First-principles data

DFT-r2SCAN run on a-InGaZnO4 (cooling rate 3 K/ps), O atom (bonded to 2 Ga and 1 Zn; 3.87 Å from the defect) at interstitial H (charge +1; as a hydroxyl; nearest metals Zn at 2.4 Å, Zn at 2.5 Å, In at 2.7 Å, Ga at 2.7 Å and Zn at 2.8 Å) (remark: such values missed their lab check; a learned potential made the glass; includes a lasting rearrangement of the glass) finished: NQCC C_Q for ¹⁷O = 3.79 MHz, electric-field-gradient (EFG) asymmetry η = 0.75
DFT-r2SCAN run on amorphous In-Ga-Zn-O (In:Ga:Zn = 1:3:6), O atom (bonded to 4 Zn; 2.95 Å from the defect) at an O vacancy holding one H (charge +1; as H on metal; the missing O was bonded to 1 Ga and 2 Zn; nearest metals Ga at 1.8 Å, Zn at 1.9 Å, Zn at 2.3 Å, Zn at 2.6 Å and Ga at 3.3 Å) (remark: such values missed their lab check; a learned potential made the glass) finished: NQCC C_Q for ¹⁷O = 2.39 MHz, electric-field-gradient (EFG) asymmetry η = 0.83
HSE06 on r2SCAN geometries run on amorphous In-Ga-Zn-O (In:Ga:Zn = 10:1:1), O atom (bonded to 4 In; 3.29 Å from the defect) at an O vacancy holding two H (charge +2; as one H on metal and a hydroxyl; the missing O was bonded to 3 In; nearest metals In at 1.8 Å, In at 2.3 Å, In at 2.3 Å, In at 3.2 Å and In at 3.6 Å) (remark: such values missed their lab check; a learned potential made the glass) finished: NQCC C_Q for ¹⁷O = 2.93 MHz
HSE06 on r2SCAN geometries run on amorphous In-Zn oxide (In:Zn = 1:1), O atom (neighbours Zn at 1.96 Å (which has 4 O), In at 2.12 Å (5 O), In at 2.13 Å (5 O), In at 2.23 Å (5 O); 3.53 Å from the defect) at an O vacancy (charge +2; the missing O was bonded to 4 In; nearest metals In at 1.8 Å, In at 2.3 Å, In at 2.7 Å, In at 2.7 Å and In at 3.4 Å) (remark: such values missed their lab check; a learned potential made the glass; the structure isn't a minimum in HSE06; includes a lasting rearrangement of the glass) finished: NQCC C_Q for ¹⁷O = -2.00 MHz, electric-field-gradient (EFG) asymmetry η = 0.47
LAK on r2SCAN geometries run on amorphous indium gallium oxide with an atomic In:Ga ratio of 1:2, O atom (bonded to 3 In and 1 Ga; 3.35 Å from the defect) at an O vacancy (charge 0; the missing O was bonded to 2 In and 2 Ga; nearest metals Ga at 1.5 Å, In at 1.9 Å, In at 2.3 Å, Ga at 2.5 Å and Ga at 3.4 Å) (remark: such values missed their lab check; a learned potential made the glass) finished: NQCC C_Q for ¹⁷O = -2.32 MHz
DFT-r2SCAN run on amorphous In-Ga-Zn-O (In:Ga:Zn = 1:3:2), O atom (bonded to 1 In, 1 Ga and 2 Zn; 3.84 Å from the defect) at interstitial H (charge +1; as a hydroxyl; nearest metals Ga at 2.3 Å, Zn at 2.7 Å, In at 2.7 Å, Ga at 2.9 Å and In at 2.9 Å) (remark: such values missed their lab check; a learned potential made the glass) finished: NQCC C_Q for ¹⁷O = 0.87 MHz, electric-field-gradient (EFG) asymmetry η = 0.50
LAK on r2SCAN geometries run on amorphous In-Ga-Zn-O (In:Ga:Zn = 5:1:6), O atom (bonded to 1 In and 3 Zn; 3.56 Å from the defect) at an O vacancy holding two H (charge 0; as two H on metals; the missing O was bonded to 2 In and 1 Ga; nearest metals Ga at 1.8 Å, In at 2.1 Å, Zn at 3.0 Å, In at 3.2 Å and Zn at 3.4 Å) (remark: such values missed their lab check; a learned potential made the glass; includes a lasting rearrangement of the glass) finished: NQCC C_Q for ¹⁷O = 1.67 MHz
HSE06 on r2SCAN geometries run on amorphous In-Ga-Zn-O (In:Ga:Zn = 2:1:2), O atom (bonded to 3 In and 1 Zn; 3.09 Å from the defect) at an O vacancy holding one H (charge +1; as H on metal; the missing O was bonded to 3 In and 1 Ga; nearest metals Ga at 1.9 Å, In at 2.2 Å, In at 2.4 Å, In at 2.5 Å and Ga at 3.4 Å) (remark: such values missed their lab check; a learned potential made the glass) finished: NQCC C_Q for ¹⁷O = 3.50 MHz
LAK on r2SCAN geometries run on amorphous In-Zn oxide (In:Zn = 1:3), O atom (bonded to 1 In and 3 Zn; 3.01 Å from the defect) at an O vacancy (charge 0; the missing O was bonded to 2 In and 1 Zn; nearest metals Zn at 1.6 Å, In at 1.9 Å, In at 2.3 Å, Zn at 2.7 Å and Zn at 3.1 Å) (remark: such values missed their lab check; a learned potential made the glass; it may ionize in a larger cell; the sign means little, as η is near 1) finished: NQCC C_Q for ¹⁷O = -1.97 MHz
HSE06 on r2SCAN geometries run on amorphous In-Ga-Zn-O (In:Ga:Zn = 2:1:1), O atom (bonded to 2 In, 1 Ga and 1 Zn; 2.72 Å from the defect) at interstitial H (charge +1; as a hydroxyl; nearest metals Zn at 2.5 Å, In at 2.6 Å, In at 2.7 Å, In at 2.9 Å and In at 3.2 Å) (remark: such values missed their lab check; a learned potential made the glass) finished: NQCC C_Q for ¹⁷O = -2.47 MHz
DFT-r2SCAN run on amorphous indium zinc oxide with an atomic In:Zn ratio of 2:1, O atom (bonded to 2 In and 2 Zn; to 3 In and 2 Zn without the defect; 3.24 Å from the defect) at an O vacancy holding one H (charge -1; as H on metal; the missing O was bonded to 3 In; nearest metals In at 2.0 Å, In at 2.0 Å, In at 2.2 Å, In at 3.3 Å and In at 3.8 Å) (remark: such values missed their lab check; a learned potential made the glass; the structure isn't a minimum in HSE06; it may ionize in a larger cell; metals trap two of the electrons, and in HSE06 such forms are almost never as stable as charge +1; includes a lasting rearrangement of the glass) finished: NQCC C_Q for ¹⁷O = -2.75 MHz, electric-field-gradient (EFG) asymmetry η = 0.89
DFT-r2SCAN run on amorphous In-Ga-Zn-O (In:Ga:Zn = 3:1:2), O atom (bonded to 3 In and 1 Zn; 3.46 Å from the defect) at an O vacancy holding one H (charge +1; as H on metal; the missing O was bonded to 1 In, 1 Ga and 2 Zn; nearest metals Zn at 2.0 Å, Zn at 2.0 Å, In at 2.5 Å, Ga at 2.9 Å and Ga at 3.2 Å) (remark: such values missed their lab check; a learned potential made the glass) finished: NQCC C_Q for ¹⁷O = -2.29 MHz, electric-field-gradient (EFG) asymmetry η = 0.33
DFT-r2SCAN run on am-Ga2O3, O atom (bonded to 3 Ga; 3.30 Å from the defect) at an O vacancy holding one H (charge -1; as H on metal; the missing O was bonded to 3 Ga; nearest metals Ga at 1.3 Å, Ga at 1.8 Å, Ga at 2.5 Å, Ga at 3.0 Å and Ga at 3.1 Å) (remark: such values missed their lab check; a learned potential made the glass; metals trap two of the electrons, and in HSE06 such forms are almost never as stable as charge +1) finished: NQCC C_Q for ¹⁷O = 5.21 MHz, electric-field-gradient (EFG) asymmetry η = 0.71
DFT-r2SCAN run on amorphous In-Ga-Zn oxide (In:Ga:Zn = 4:2:3), O atom (bonded to 3 In and 1 Zn; 3.37 Å from the defect) at an O vacancy (charge +2; the missing O was bonded to 2 In, 1 Ga and 1 Zn; nearest metals Ga at 2.0 Å, In at 2.1 Å, In at 2.5 Å, Zn at 2.6 Å and Zn at 3.2 Å) (remark: such values missed their lab check; a learned potential made the glass) finished: NQCC C_Q for ¹⁷O = 2.24 MHz, electric-field-gradient (EFG) asymmetry η = 0.75
LAK on r2SCAN geometries run on amorphous gallium zinc oxide with an atomic Ga:Zn ratio of 1:5, O atom (bonded to 4 Zn; 3.33 Å from the defect) at interstitial H (charge +1; as a hydroxyl; nearest metals Zn at 2.3 Å, Zn at 2.4 Å, Zn at 2.5 Å, Zn at 2.7 Å and Zn at 3.0 Å) (remark: such values missed their lab check; a learned potential made the glass) finished: NQCC C_Q for ¹⁷O = -1.24 MHz
LAK on r2SCAN geometries run on amorphous In-Ga-Zn-O (In:Ga:Zn = 1:2:1), O atom (bonded to 1 In and 2 Ga; 3.03 Å from the defect) at an O vacancy holding one H (charge -1; as H on metal; the missing O was bonded to 1 In, 2 Ga and 1 Zn; nearest metals Zn at 1.8 Å, In at 2.2 Å, Ga at 2.4 Å, Ga at 3.1 Å and Zn at 3.4 Å) (remark: such values missed their lab check; a learned potential made the glass; it may ionize in a larger cell; metals trap two of the electrons, and in HSE06 such forms are almost never as stable as charge +1) finished: NQCC C_Q for ¹⁷O = 5.41 MHz
r2SCAN with semicore states run on amorphous In-Ga-Zn-O (In:Ga:Zn = 5:1:3), O atom (bonded to 3 In and 1 Zn at 1.97 to 2.52 Å), defect-free, melt-quenched sample 1 (remark: such values missed their lab check; a learned potential made the glass) finished: NQCC C_Q for ¹⁷O = 3.96 MHz
DFT-r2SCAN run on amorphous indium gallium oxide with an atomic In:Ga ratio of 1:1, O atom (bonded to 3 In and 1 Ga; 2.73 Å from the defect) at an O vacancy (charge 0; the missing O was bonded to 1 In and 2 Ga; nearest metals Ga at 1.4 Å, Ga at 1.6 Å, In at 2.6 Å, In at 3.8 Å and In at 3.9 Å) (remark: such values missed their lab check; a learned potential made the glass) finished: NQCC C_Q for ¹⁷O = 1.53 MHz, electric-field-gradient (EFG) asymmetry η = 0.48
HSE06 on r2SCAN geometries run on amorphous In-Ga oxide (In:Ga = 2:1), O atom (bonded to 2 In and 1 Ga; 1.58 Å from the defect) at interstitial H (charge +1; as a hydroxyl; nearest metals In at 2.4 Å, In at 2.6 Å, In at 2.7 Å, In at 2.7 Å and Ga at 2.9 Å) (remark: such values missed their lab check; a learned potential made the glass) finished: NQCC C_Q for ¹⁷O = -2.91 MHz
DFT-r2SCAN run on amorphous gallium zinc oxide with an atomic Ga:Zn ratio of 5:1, O atom (bonded to 2 Ga and 1 Zn at 1.77 to 1.88 Å), defect-free, melt-quenched sample 2 (remark: such values missed their lab check; a learned potential made the glass) finished: NQCC C_Q for ¹⁷O = 5.12 MHz, electric-field-gradient (EFG) asymmetry η = 0.55
LAK on r2SCAN geometries run on amorphous In-Ga-Zn-O (In:Ga:Zn = 2:2:1), O atom (bonded to 1 In, 1 Ga and 2 Zn; 3.80 Å from the defect) at interstitial H (charge -1; as a hydroxyl; nearest metals Zn at 2.5 Å, In at 2.7 Å, In at 2.8 Å, Ga at 2.9 Å and Zn at 2.9 Å) (remark: such values missed their lab check; a learned potential made the glass; it may ionize in a larger cell; metals trap two of the electrons, and in HSE06 such forms are almost never as stable as charge +1; includes a lasting rearrangement of the glass) finished: NQCC C_Q for ¹⁷O = -2.02 MHz
HSE06 on r2SCAN geometries run on amorphous In-Ga-Zn-O (In:Ga:Zn = 3:1:1), O atom (bonded to 4 In; 2.78 Å from the defect) at interstitial H (charge -1; as H on metal; nearest metals Ga at 1.7 Å, In at 1.8 Å, Zn at 2.7 Å, In at 3.2 Å and In at 3.3 Å) (remark: such values missed their lab check; a learned potential made the glass; usually not the lowest form at this charge) finished: NQCC C_Q for ¹⁷O = -3.50 MHz
DFT-r2SCAN run on amorphous In-Zn oxide (In:Zn = 1:2), O atom (bonded to 2 In and 2 Zn; 3.07 Å from the defect) (the lower in coupling of 2 such) at interstitial H (charge -1; as a hydroxyl; nearest metals Zn at 2.4 Å, In at 2.4 Å, In at 2.8 Å, Zn at 3.0 Å and In at 3.0 Å) (remark: such values missed their lab check; a learned potential made the glass; it may ionize in a larger cell; metals trap two of the electrons, and in HSE06 such forms are almost never as stable as charge +1; the sign means little, as η is near 1) finished: NQCC C_Q for ¹⁷O = -1.88 MHz, electric-field-gradient (EFG) asymmetry η = 0.93
LAK on r2SCAN geometries run on amorphous In-Ga-Zn-O (In:Ga:Zn = 1:1:2), O atom (bonded to 1 In, 1 Ga and 1 Zn; 2.99 Å from the defect) at interstitial H (charge +1; as a hydroxyl; nearest metals Zn at 2.5 Å, Zn at 2.6 Å, Zn at 2.6 Å, Zn at 2.9 Å and Zn at 3.0 Å) (remark: such values missed their lab check; a learned potential made the glass; includes a lasting rearrangement of the glass) finished: NQCC C_Q for ¹⁷O = 4.71 MHz
LAK on r2SCAN geometries run on amorphous indium gallium oxide with an atomic In:Ga ratio of 1:5, O atom (bonded to 3 Ga; to 4 Ga without the defect; 3.15 Å from the defect) at an O vacancy holding two H (charge 0; as two H on metals; the missing O was bonded to 1 In and 3 Ga; nearest metals Ga at 2.1 Å, Ga at 2.1 Å, In at 2.3 Å, Ga at 2.8 Å and In at 3.5 Å) (remark: such values missed their lab check; a learned potential made the glass) finished: NQCC C_Q for ¹⁷O = 4.35 MHz
LAK on r2SCAN geometries run on amorphous indium zinc oxide with an atomic In:Zn ratio of 5:1, O atom (bonded to 3 In; 2.72 Å from the defect) at an O vacancy (charge +2; the missing O was bonded to 3 In and 1 Zn; nearest metals Zn at 2.5 Å, In at 2.6 Å, In at 2.7 Å, In at 2.7 Å and In at 3.0 Å) (remark: such values missed their lab check; a learned potential made the glass) finished: NQCC C_Q for ¹⁷O = 3.77 MHz
LAK on r2SCAN geometries run on amorphous indium gallium oxide with an atomic In:Ga ratio of 3:1, O atom (bonded to 2 In and 1 Ga; 2.92 Å from the defect) at interstitial H (charge -1; as a hydroxyl; nearest metals In at 2.5 Å, In at 2.7 Å, In at 2.7 Å, In at 2.7 Å and In at 2.8 Å) (remark: such values missed their lab check; a learned potential made the glass; it may ionize in a larger cell; metals trap two of the electrons, and in HSE06 such forms are almost never as stable as charge +1) finished: NQCC C_Q for ¹⁷O = 4.74 MHz